Computed values

tetragonal barium palladium zinc germanide BaPdZnGe2 (I-4m2) by DFT-r2SCAN => maximum ρλ over the transport axes 16.2 ×10⁻¹⁶ Ω m²
orthorhombic Ba3Au3In8 intermetallic (Immm) by DFT-r2SCAN => maximum ρλ over the transport axes 30.7 ×10⁻¹⁶ Ω m²
rhombohedral Sc4NiPt2Ag intermetallic (R-3m) by DFT-r2SCAN => maximum ρλ over the transport axes 12.2 ×10⁻¹⁶ Ω m²
rhombohedral strontium palladium germanide Sr2Pd3Ge (R-3m) by DFT-r2SCAN => maximum ρλ over the transport axes 23.1 ×10⁻¹⁶ Ω m²
tetragonal molybdenum boride Mo3B2 (P4/mbm) by DFT-r2SCAN => maximum ρλ over the transport axes 10.3 ×10⁻¹⁶ Ω m²
monoclinic strontium calcium lanthanum telluride Sr2CaLaTe4 (P2/m) by r²SCAN+rVV10 => maximum ρλ over the transport axes 42.4 ×10⁻¹⁶ Ω m²
La3Au8Sn3 (Immm) by DFT-r2SCAN => maximum ρλ over the transport axes 29.8 ×10⁻¹⁶ Ω m²
monoclinic lanthanum zinc silicide La2Zn2Si (C2/m) by DFT-r2SCAN => maximum ρλ over the transport axes 30.6 ×10⁻¹⁶ Ω m²
Mg5RhPt4 (P4/mmm) by DFT-r2SCAN => maximum ρλ over the transport axes 21.9 ×10⁻¹⁶ Ω m²
CaCu5-type Fe5Th by DFT-r2SCAN => maximum ρλ over the transport axes 14.2 ×10⁻¹⁶ Ω m², current spin polarisation P 10 %
orthorhombic titanium platinum carbide Ti6PtC4 (Cmcm) by DFT-r2SCAN => maximum ρλ over the transport axes 53.3 ×10⁻¹⁶ Ω m²
hexagonal strontium gold indium germanide Sr3AuIn3Ge2 (P-62m) by DFT-r2SCAN => maximum ρλ over the transport axes 48.3 ×10⁻¹⁶ Ω m²